Simulation summary

When Si replacing N (Si_{N}) in wurtzite AlN [P6_3mc, hexagonal] (charge state 0, total spin 1/2, approximate point group C1) is calculated with DD-PBE0 on HSE06 geometries, the sum of Al atomic spin populations is 0.26 electrons, the sum of N atomic spin populations is 0.27 electrons and the sum of Si atomic spin populations is 0.47 electrons.
When Mg replacing Al (Mg_{Al}) in alpha-Al2O3 (charge state 0, total spin 1/2, approximate point group C1) is calculated with r2SCAN on HSE06 geometries, the sum of Al atomic spin populations is -0.02 electrons, the sum of Mg atomic spin populations is 0.00 electrons and the sum of O atomic spin populations is 1.02 electrons.